{"compound": "amorphous phase of InGaZnO4 (270 K/ps quench)", "system": "96 O atoms, pristine, quenched model 7", "method": "r²SCAN with semicore states", "remark": "such values missed their lab check; a learned potential made the glass", "mean size of the quadrupole coupling C_Q of ¹⁷O (over all) [MHz]": 3.76, "mean size of the quadrupole coupling C_Q of ¹⁷O (over the 46 bonded to 3 metals) [MHz]": 4.95, "mean size of the quadrupole coupling C_Q of ¹⁷O (over the 48 bonded to 4 metals) [MHz]": 2.70}
{"compound": "dried a-SiO2 with strained, exposed Si sites and 1.4 free OH/nm²", "system": "reaction SnCl4 → SnCl3* + Cl* (opening one of the surface's Si-O bonds), 1.45 nm² slab cell, gas phase at 10 Pa", "method": "transition-state theory on r²SCAN+rVV10", "remark": "this method missed its lab check on sticking probabilities; an unconfirmed saddle; one patch of a glass that a learned potential made; the slab has a lower form; with estimated vibrations", "log10 of the net rate per site in s⁻¹, ignoring competing reactions (150 °C)": 1.9, "log10 of the net rate per site in s⁻¹, ignoring competing reactions (250 °C)": 1.5, "log10 of the net rate per site in s⁻¹, ignoring competing reactions (350 °C)": 1.3, "log10 of the net rate per site in s⁻¹, ignoring competing reactions (450 °C)": 1.2}